Calculated properties

| Formula | Space group | Method | Result |
|---|---|---|---|
| NaMgInCl6 (sodium magnesium indium chloride) | P-31c | HSE06 | computed E_gap 5.20 eV |
| Rh2CuZn6 intermetallic | C2/m | r2SCAN | Rh 4d electron count per atom (filled states) 8.8; rhodium 4d band centre (filled states only, Fermi level at zero) -2.31 eV; Cu 3d electron count per atom (filled states) 9.8; copper 3d band centre (filled states only, Fermi level at zero) -3.03 eV; Zn 3d electron count per atom (filled states) 10; zinc 3d band centre (filled states only, Fermi level at zero) -7.60 eV |
| Ba2Al7Sn intermetallic | P-4m2 | r2SCAN | partial DOS of Ba 5d states at EF per eV and Ba atom 0.21; partial DOS of Al 3p states at EF per eV and Al atom 0.17; partial DOS of Sn 5s states at EF per eV and Sn atom 0.079; partial DOS of Sn 5p states at EF per eV and Sn atom 0.16 |
| Sr2MgCu2 intermetallic | Immm | r2SCAN | ε2 at 3 eV excluding the intraband (Drude) term 4.1; ε2 at 5 eV excluding the intraband (Drude) term 2.5 |